First-principles data

crystal; functional; remark; result
conversion of the ring species cyclo[C(CCH)CHCHCHCHCH]* to cyclo[C(CCH)CCHCHCHCH]* with release of H* onto Mo(110); harmonic transition-state theory on optB88-vdW//rev-vdW-DF2; the same calculation in rev-vdW-DF2 missed its lab check on barriers; "log10 of the forward rate constant in s⁻¹ at 200 °C 3.1; log10 of the forward rate constant in s⁻¹ at 300 °C 4.8; log10 of the forward rate constant in s⁻¹ at 400 °C 6.1; log10 of the site-normalized backward rate constant in s⁻¹ at unit coverages, 300 °C 5.5; log10 of the probability of reaction per surface impingement from the gas at 300 °C 0.0"
the reaction CH3C(O)NC* → CH3CO* + CN* on Ru(0001); harmonic transition-state theory on r2SCAN+rVV10//rev-vdW-DF2; the same calculation in rev-vdW-DF2 missed its lab check on barriers; "log10 of the forward rate constant in s⁻¹ at 200 °C 4.2; log10 of the forward rate constant in s⁻¹ at 300 °C 5.7; log10 of the forward rate constant in s⁻¹ at 400 °C 6.8; log10 of the site-normalized backward rate constant in s⁻¹ at unit coverages, 300 °C 4.2"